Computed values

Q: What does DFT (PBE) give for a hafnium-for-yttrium substitution (Hf_Y) (site 2 of 2) in monoclinic ordered YTa₀.₅Nb₀.₅O₄ in #5 (1 in every 4 substituted)?
A: The net spin magnetic moment per cell is 1 μ_B and the maximum spin magnetic moment on a single atom is 0.322 μ_B.

Task: estimate the WC result for a neutral H interstitial in R8 Si in R-3 (32-atom cell, from the pure elements).
Answer: formation enthalpy 0.62 eV

Q: What does DFT (PBEsol) give for the (001) facet of pyrite iron disulfide in #205 (5.3 Å thick layer) (remark: doubtful)?
A: The computed minimum direct band gap is 0.524 eV.

Task: estimate the DFT (PBEsol) result for the (010) surface of HfTiO4 in Pc (9.9 Å film).
Answer: mean NN distance 1.879 Å, film thickness (nucleus to nucleus) 9.331 Å and minimum interatomic distance 1.763 Å

Task: estimate the DFT (r2SCAN) result for the (010) facet of orthorhombic BGaAlP₃ in #44 (7.2 Å thick layer) (remark: doubtful: it includes the strain energy of another functional's geometry).
Answer: specific surface energy 0.95 J/m^2

Task: estimate the MEAM (force field) result for the (110) facet of B2 CoFe in #221 (6.0 Å thick layer).
Answer: specific surface energy 2.49 J/m^2

Q: What does DFT (PBEsol) give for a (001) film of MgCuAl₂ (film thickness ~11 Å) (remark: doubtful)?
A: The electronic density of states near the Fermi level (within about 0.2 eV) is 0.463 states/eV per atom.

Q: What does DFT (PBEsol) give for the (001) surface of SrHfO3 in Pnma (8.6 Å film)?
A: The CBM depth below vacuum is 2.22 eV.

Q: What does DFT (PBEsol) give for the (100) facet of tetragonal Cr₂In in #139 (9.0 Å thick layer)?
A: The electronic density of states near the Fermi level (within about 0.2 eV) is 0.765 states/eV per atom.

Q: What does SevenNet-l3i5 (machine-learned potential) give for byströmite (magnesium antimonate)?
A: The C44 is 92.42 GPa, the Voigt-Reuss-Hill Poisson ratio ν_VRH is 0.259, the vL (polycrystal) is 7.035 km s⁻¹, the S-wave velocity of the polycrystalline material is 4.013 km s⁻¹ and the Debye characteristic temperature from elastic data is 585.7 K.

Q: What does DFT (PBEsol) give for a neutral zinc vacancy (V_Zn) in trigonal BeZnSe₂ in #156 (supercell of 36 atoms)?
A: The mean radial displacement of the defect's first coordination shell (positive outward) is -0.179 Å and the maximum change in position of a host atom is 0.229 Å.

Q: What does DFT (PBEsol) give for the (11-20) surface of CdZnSe2 in R3m (6.2 Å film)?
A: The VBM depth below vacuum is 5.65 eV.

Q: What does DFT (PBE) give for the (001) surface of galena (PbS) in Fm-3m (9.0 Å film)?
A: The mean NN distance is 2.900 Å, the film thickness (nucleus to nucleus) is 5.833 Å and the minimum interatomic distance is 2.884 Å.

Task: estimate the DFT (PBEsol) result for the (0001) facet of hexagonal germanium dioxide (9.5 Å thick layer).
Answer: mean NN distance 1.744 Å, film thickness (nucleus to nucleus) 7.100 Å and minimum interatomic distance 1.736 Å

Q: What does DFT (PBEsol) give for a neutral arsenic vacancy (V_As) (next to 2 Ga and 2 In) in orthorhombic In₂GaPAs₂ in #44 (supercell of 30 atoms)?
A: The mean radial displacement of the defect's first coordination shell (positive outward) is -0.151 Å and the maximum change in position of a host atom is 0.602 Å.

Task: estimate the DFT (PBE) result for a neutral selenium vacancy (V_Se) (next to 3 Mg and 1 Zn) in trigonal ordered Mg₀.₂₅Zn₀.₇₅S₀.₅Se₀.₅ in #156 (32-atom cell, μi = μi(pure element)).
Answer: formation enthalpy 3.43 eV

Task: estimate the DFT (PBEsol) result for ferroelectric lithium niobate in #161.
Answer: heat of formation -2.68 eV atom⁻¹
Experimentally, it has a formation enthalpy of -1338 kJ/mol.

Q: What does LAK give for monoclinic MoWPt₄NiSi₅ in #6 (remark: doubtful: it includes the strain energy of another functional's geometry)?
A: The enthalpy of mixing ΔH_mix from the Pm end members Mo₂Pt₄NiSi₅ and W₂Pt₄NiSi₅ is -3.896 meV per atom.

Task: estimate the DFT (PBE) result for the (11-20) facet of hexagonal TiNbN₂ in #187 (7.3 Å thick layer).
Answer: WF 3.50 eV

Q: What does vdW-DF-cx give for the (001) facet of orthorhombic Ta₂NbGe₆ in #21 (13.5 Å thick layer)?
A: The WF is 4.29 eV.

Q: What does DFT-LDA give for a phosphorus-for-tellurium substitution (P_Te) in tetragonal ordered HgS₀.₈Te₀.₂ in #119 (1 in every 5 substituted) (remark: doubtful: it includes the strain energy of another functional's geometry)?
A: The ΔE_sub is 0.73 eV.

Task: estimate the DFT (r2SCAN) result for a sheet of chromium oxybromide.
Answer: VBM depth below vacuum 6.03 eV

Task: estimate the DFT (PBEsol) result for the (100) surface of Pt3Pd2 in C2/m (8.0 Å film).
Answer: mean NN distance 2.670 Å, film thickness (nucleus to nucleus) 6.926 Å and minimum interatomic distance 2.648 Å

Q: What does vdW-DF2 give for the (110) facet of D1a MoNi₄ (4.1 Å thick layer)?
A: The specific surface energy is 2.08 J/m^2.